Simulation summary

## Fe9O10 [P-1]
HSE06 results
calculated bandgap energy: 1.8 eV

## PbCdF6 [R-3], ion: F, by: vacancy, directions: 1
a search for hops corrected in HSE06 (with a learned potential, which alone relaxed some or all structures) results
remark: here with no correction for the supercell's size
HSE06 migration energy for vacancy-mediated F diffusion along the most favorable pathway: 0.45 eV

## MoRu3 [P-6m2]
r2SCAN results
net spin moment: 0.0 μ_B/atom

## orthorhombic perovskite YGaO3, spin-restricted
r²SCAN+U results
ΔEf: -3.1 eV per atom